Simulation summary

AgTlS [Pnma]
functional: rVV10
calculated VBM–CBM gap: 0.39 eV

BrCl4IRb2S [I4, No. 79], on the lattice of K2SCl4IBr
functional: PBEsol
calculated direct gap Eg,dir: 1.689 eV

HfNiP [P-6m2, No. 187], -2.4% biaxial strain in the (0001) plane
functional: PET-OMAD-S (machine-learned potential)
cell volume per atom: 13.8 Å³/atom

Mg2Pd3Sc [P4/mmm, No. 123]
functional: HSE06
remark: without LO-TO splitting
highest Γ-point phonon frequency: 313 cm^-1

CuNi2Sn [I4/mmm, No. 139], +2% biaxial strain in the (001) plane
functional: SCAN+rVV10
calculated VBM–CBM gap: 0.00 eV

CuIrRu [P4/nmm, No. 129]
functional: HSE06
DOS near EF (about ±0.2 eV): 0.532 states/eV per atom

BBi5Ga3In [R3m, No. 160]
functional: BLYP
cell volume per atom: 35.0 Å³/atom

Ge3Si [R3m, No. 160]
functional: r2SCAN
volumetric mass density: 4.630 g/cc
average nearest-neighbour interatomic distance: 2.418 Å
a-axis length: 3.966 Å
lattice parameter c: 38.86 Å
average Si-site bond length (4 nearest neighbors): 2.415 Å

CFO3RbSr [P-6m2, No. 187], +2% biaxial strain in the (10-10) plane, other dimensions held
functional: HSE06
calculated VBM–CBM gap: 5.82 eV

Cl4I2In2KY [P1, No. 1]
functional: PBEsol
directional harmonic mean hole mass ⟨1/mh*⟩⁻¹: 0.971 m_e
Voigt–Reuss–Hill shear modulus: 3.68 GPa
modulus of elasticity (Hill average): 9.71 GPa
highest phonon frequency at q = 0 for the cell used in the calculation: 251.4 cm^-1
Poisson's ratio (Hill): 0.318
longitudinal acoustic velocity (polycrystalline average): 1.978 km s⁻¹

LiNa3O4Sr2 [Cm, No. 8], +2% biaxial strain in the (100) plane
functional: PBEsol
strain energy per atom: 4.458 meV per atom
mean in-plane stress σ∥ (positive = tensile): 2.399 GPa

HfPt4S10 [C2/m], on the lattice of HfSn4S10
functional: r2SCAN+rVV10
softest optical mode frequency at q = 0 (negative if unstable): 25.02 cm^-1